[r²SCAN+rVV10] BaH2 (001) [Pnma]/Na3Sb (10-11) [P63/mmc] stack: work per unit area to separate the interface into two free surfaces = 0.67 J/m², closest atomic contact across the interface = 2.12 Å, interface dipole Δ = -0.41 eV